Simulation summary

Crystal  Case  Method  Remark  ΔE<sub>a</sub>,app (covered − clean), with gas-phase reference states [eV]
decomposition of CH<sub>3</sub>OH* to CH<sub>3</sub>O* + H* on the (10-15) surface of ruthenium precovered with ethylbenzene at 1.8 molecules per square nanometer  1.69 nm² cell, PhEt: ethylbenzene  r2SCAN+rVV10//rev-vdW-DF2  the same calculation in rev-vdW-DF2 missed its lab check on clean surfaces' barriers; the clean surface's cell may differ in width  0.33